DFT results

formula  space group  functional  result
difluorochloronium tetrafluoroborate  P2₁/c, #14  HSE06  calculated electronic band gap 5.7 eV
LiGaW₂O₈  P2/c, #13  HSE06  calculated direct band gap 4.75 eV; bandgap calculated with spin–orbit coupling (SOC) 4.70 eV; calculated minimum direct band gap with spin-orbit coupling 4.74 eV
chromium disulfide  Fd-3m, #227  r²SCAN  volume per atom 18 Å³ per atom
YbCuSb  P6₃/mmc, #194  r²SCAN  absorptive part of the interband relative permittivity at 0.5 eV 19; absorptive part of the interband relative permittivity at 0.75 eV 18; absorptive part of the interband relative permittivity at 1 eV 13; absorptive part of the interband relative permittivity at 1.25 eV 5.2; absorptive part of the interband relative permittivity at 1.5 eV 4.1; absorptive part of the interband relative permittivity at 2 eV 21
La₈Ir₃PTe₄  R-3m, #166  r2SCAN+rVV10  ρλ along the worst axis 37.9 ×10⁻¹⁶ Ω m²
LaBe₁₃  Fm-3c, #226  r²SCAN  Bader partial charge averaged over La sites 1.34 e; Bader partial charge averaged over Be sites -0.10 e
POF  P2₁, #4  r2SCAN+rVV10 shifted to the HSE06 gap  refractive index extrapolated to infinite wavelength 1.66; ion-clamped dielectric constant 2.74; RI at 589 nm 1.68; Δn (long-wavelength limit) 0.133; birefringence at 589 nm 0.152; Abbe number Vd 34
Ba₇In₃N₂  Cmmm, #65  r²SCAN  average Bader volume of Ba 31.2 Å^3; average Bader volume of In 53.9 Å^3; average Bader volume of N 20.1 Å^3